Task: estimate the CCSD(T)//ωB97X-D3(BJ) result for gaseous PtH (name: platinum monohydride) (remark: not checked against measurements; includes a large, rough spin-orbit shift).
Answer: EA_vert 1.54 eV, AEA 1.54 eV and VDE of the anion 1.54 eV

Task: estimate the ωB97M-V//ωB97X-D3(BJ) result for gaseous MoCl3Br2 (name: dibromotrichloromolybdenum) (remark: not checked against measurements).
Answer: EA_vert 3.90 eV, AEA 4.46 eV and VDE of the anion 4.58 eV

Q: What does CCSD(T)//ωB97X-D3(BJ) give for gaseous MgO (name: magnesium monoxide) (remark: not checked against measurements; not a one-electron transition, so may not be a spectrum's first strong band)?
A: The EA_vert is 1.77 eV.

Task: estimate the CCSD(T)//ωB97X-D3(BJ) result for gaseous RhO (name: rhodium monoxide) (remark: not checked against measurements; spin-contaminated).
Answer: EA_vert 1.56 eV, AEA 1.56 eV and VDE of the anion 1.56 eV

Task: estimate the CCSD(T)//ωB97X-D3(BJ) result for gaseous LuBr (name: lutetium monobromide) (remark: not checked against measurements; includes a large, rough spin-orbit shift).
Answer: EA_vert 0.39 eV

Task: estimate the CCSD(T)//ωB97X-D3(BJ) result for gaseous ReS (name: rhenium monosulfide) (remark: not checked against measurements; includes a large, rough spin-orbit shift; a ground state's spin is unsure).
Answer: EA_vert 2.14 eV and AEA 2.15 eV

Task: estimate the CCSD(T)//ωB97X-D3(BJ) result for gaseous WI3 (name: tungsten triiodide) (remark: not checked against measurements; probably a little low, as the bonds to iodine come out too short).
Answer: EA_vert 1.93 eV and VDE of the anion 2.63 eV

Task: estimate the B2GP-PLYP-D3(BJ)//ωB97X-D3(BJ) result for gaseous SnI (name: tin monoiodide) (remark: not checked against measurements; probably a little low, as the bonds to iodine come out too short).
Answer: EA_vert 1.26 eV and VDE of the anion 1.46 eV